DFT results

Al2O3 (amorphous) between the (110) faces of two tungsten electrodes, mean line of the regular W atoms inside the electrode in a stack by PBEsol on r2SCAN geometries (remark: one small model of the interface; the stack has a lower, rebuilt form) → standard deviation over atoms of the initial-state W 4f shift 0.02 eV